Simulation summary

Task: estimate the rev-vdW-DF2 result for the Pd_Ti defect 0.8 Å beneath the Si/Ti-terminated (210) surface of TiSi (unit-cell axes b < c < a) (remark: this method missed its lab check on pure metals).
Answer: formation energy of substitutional Pd on the Ti site (referenced to the elemental solids) 0.82 eV and impurity segregation energy, E(this site) − E(same site type 5.1 Å deep) -0.91 eV

Task: estimate the RPBE on rescaled rev-vdW-DF2 geometries result for Zn in place of one N atom 4.8 Å below the N-terminated ε-TaN(10-11) surface (remark: the same calculation in rev-vdW-DF2 missed its lab check on pure metals).
Answer: substitution energy of Zn for N, Zn from solid Zn, N returned to gaseous NH3 minus 3/2 H2 6.82 eV

Task: estimate the rev-vdW-DF2 result for Ta in place of one Si atom 3.8 Å below the Co/Si-terminated CoSi2(110) surface (remark: this method missed its lab check on pure metals).
Answer: formation energy of substitutional Ta on the Si site (referenced to the elemental solids) 0.50 eV

Q: What does r2SCAN+rVV10 on rescaled rev-vdW-DF2 geometries give for Nb_Mo in MoSi2(10-11) (hexagonal, Si termination, site depth 1.2 Å) (remark: the same calculation in rev-vdW-DF2 missed its lab check on pure metals)?
A: The formation energy of substitutional Nb on the Mo site (referenced to the elemental solids) is -0.15 eV and the impurity segregation energy, E(this site) − E(same site type 4.6 Å deep) is 0.01 eV.

Task: estimate the RPBE on rescaled rev-vdW-DF2 geometries result for scandium incorporated at one Si lattice site 4.4 Å beneath the Si-terminated (112) surface of WSi2 (tetragonal) (remark: the same calculation in rev-vdW-DF2 missed its lab check on pure metals).
Answer: formation energy of substitutional Sc on the Si site (referenced to the elemental solids) 1.13 eV

Q: What does BEEF-vdW on rescaled rev-vdW-DF2 geometries give for Zr_Al in NiAl(110) (top surface layer, Al/Ni-terminated) (remark: the same calculation in rev-vdW-DF2 missed its lab check on pure metals)?
A: The formation energy of substitutional Zr on the Al site (referenced to the elemental solids) is 0.28 eV and the impurity segregation energy, E(this site) − E(same site type 4.2 Å deep) is -0.79 eV.

Q: What does RPBE on rescaled rev-vdW-DF2 geometries give for substitutional Ni at a site 0.7 Å below the Mo(111) surface (remark: the same calculation in rev-vdW-DF2 missed its lab check on pure metals)?
A: The substitution energy relative to bulk Mo and ferromagnetic bulk Ni is -0.06 eV and the impurity segregation energy, E(this site) − E(same site type 5.2 Å deep) is -1.05 eV.

Q: What does rev-vdW-DF2 give for substitutional Hf replacing one N atom at a depth of 2.1 Å beneath the TiN(100) surface (Hf does not stay on-site when relaxed) (remark: this method missed its lab check on pure metals; metastable, as a structure with a displaced host atom lies over 1 eV lower)?
A: The substitution energy of Hf for N, Hf from solid Hf, N returned to gaseous NH3 minus 3/2 H2 is 11.72 eV and the impurity segregation energy, E(this site) − E(same site type 4.3 Å deep) is 0.44 eV.